Calculated properties

[PBEsol] amorphous SiO2 slab bearing 4.1 OH per square nanometer of surface, band of the antisymmetric C-H stretch of CH3 bonded to N (the lower in wavenumber of 2 such; 2 modes per cell) at the reacting site before the step (O)2Hf(NEtMe)2* + H2O → (O)2Hf(NEtMe)(OH)* + HNEtMe (earlier: Hf(NEtMe)4 binds at O-H and loses NEtMe as HNEtMe, then the grafted group loses NEtMe as HNEtMe to another O-H), 1.5 nm² cell (remark: not checked against measurements; one small patch, and a learned potential made the glass): IR intensity per cell from the dynamic dipole normal to the surface = 4.0 km/mol